Computed values

Q: What does r2SCAN give for Al-substituting Sn at the [001] symmetric tilt Σ5 (310) grain boundary in CsCl-type NiAl (most open Al substitutional site, solute coverage 1/0.78 nm⁻²) (remark: not checked against measurements)?
A: The E_seg relative to a substitutional site in bulk NiAl (negative if bound) is -0.89 eV.